Calculated properties

## Mn₅PtNi₆ (space group Pmmm, #47), neutral nickel vacancy defect (next to 8 Mn and 4 Ni), calculated in a cell of 24 atoms
BEEF-vdW results
density of electronic states g(E) within roughly 0.4 eV on either side of the Fermi level: 0.937 states/eV per atom
spin polarization near the Fermi level: 17.32 %
total magnetic moment per cell: 42 μ_B
maximum local spin moment: 3.520 μ_B

## Sr₂Pt₄NiGe₃ (space group P-4m2, #115), substitutional gallium impurity at the platinum site (site 2 of 3), 25% Ga-doped
LAK results
density of electronic states g(E) within roughly 0.4 eV on either side of the Fermi level: 0.657 states/eV per atom

## TiCr₂ (space group Fd-3m, #227)
HISS+SOC results
density of electronic states g(E) within roughly 0.4 eV on either side of the Fermi level: 0.351 states/eV per atom

## Ag₃Ga₂AlSe₆ (space group I-4, #82)
r2SCAN meta-GGA results
calculated largest gap near EF: 1.134 eV
calculated E_gap (HOMO-LUMO): 1.134 eV

## (10-10) Fe₅Sn surface (space group P-3m1, #164), 14.2 Å thick film
HSE06 hybrid DFT results
vacuum work function: 3.59 eV

## (100) ordered In₂S₁.₅Se₁.₅ surface (space group C2, #5), 4.9 Å thick film
TM results
electron affinity (EA): 5.11 eV

## In₂AlPSbAs (space group Pm, #6)
PET-OMAD-S (machine-learned potential) results
polycrystalline longitudinal sound velocity: 4.273 km/s
polycrystalline transverse sound velocity: 2.279 km/s
elastic-constant Debye temperature TD: 251.6 K

## Ti₃Ni₄ (space group R-3, #148), substitutional beryllium impurity at the nickel site (14-fold site), sublattice concentration 1/16
HISS results
density of electronic states g(E) within roughly 0.4 eV on either side of the Fermi level: 0.438 states/eV per atom

## (001) Ca₂Ag₃In₂ surface (space group C2/m, #12), 6.5 Å thick film
r2SCAN meta-GGA results
vacuum work function: 3.58 eV

## Cu₂Sb₂Se₅, neutral antimony vacancy defect in a sheet, 36-atom supercell, referenced to the pure elements
DFT (PBEsol) results
defect formation enthalpy ΔHf: 0.99 eV

## (11-20) Ba₂PdSe surface (space group R-3m, #166), 9.1 Å thick film
DFT (PBEsol) results
electron affinity (EA): 2.55 eV

## Y₄Ni₈AlGaGe₆ (space group I-42m, #121)
HSE06 hybrid DFT results
V/N: 15.8 Å³ per atom